Calculated properties

We ran LAK on r2SCAN geometries on an O atom (bonded to 2 Ga and 1 Zn; 2.88 Å from the defect) at an O vacancy holding two H (charge 0; as two H on metals; the missing O was bonded to 2 Ga and 1 Zn; nearest metals Ga at 1.7 Å, Ga at 1.9 Å, Zn at 2.0 Å, Zn at 3.8 Å and In at 3.9 Å) in non-crystalline InGaZnO4 (remark: such values missed their lab check; a learned potential made the glass) and found that its quadrupole coupling C_Q of ¹⁷O is 4.50 MHz.